Calculated properties

When H2 as a molecular interstitial in a low-density model of amorphous InGaZnO4 at 5.53 g/cm³ (Fermi level at the conduction band minimum, against H2 gas) is calculated with DD-PBE0 (remark: a learned potential made the glass; not checked against measurements), the std. dev. of E_form among sites neighboring voids where H2 does not dissociate (charge 0) is 0.05 eV.